crystal	space group	case	functional	remark	result
Sn7MgO8	I4mm, #107	Bi substituting for Sn (site 4 of 7), 1 out of 14	r²SCAN+D3(BJ)	doubtful	substitution energy 1.26 eV
Nb2Si3C5	P3m1	-	r2SCAN	-	formation energy per atom -0.03 eV/atom
Bi4S3	C2/m, #12	-	rev-vdW-DF2	-	near-Fermi-level density of states (DOS, window half-width ≈ 0.4 eV) 0.209 states/eV per atom
InCuTiMg	-	(110)-oriented film, with a thickness of about 11 Å	HSEsol	-	near-Fermi-level density of states (DOS, window half-width ≈ 0.2 eV) 0.689 states/eV per atom
VNbC	C2/m, #12	-	PBEsol	-	near-Fermi-level density of states (DOS, window half-width ≈ 0.4 eV) 0.613 states/eV per atom
BiSeBr	-	neutral Bi antisite on the Br site in a sheet, supercell of 36 atoms	sX-LDA	-	calculated maximum bandgap in the neighbourhood of the Fermi energy 0.905 eV; calculated energy gap between occupied and unoccupied states 0.905 eV; total magnetic moment per cell 2 Bohr magnetons
geikielite (MgTiO3)	R-3	Cd substituting for Ti, 25% Cd	r²SCAN+D3(BJ)	-	total magnetic moment per cell 2 Bohr magnetons; largest local magnetic moment (spin contribution) 0.476 Bohr magnetons
GaPd2La (11-20)	R-3m, #166	4.4 Å thin film	PBEsol	-	surface energy 1.21 J m-2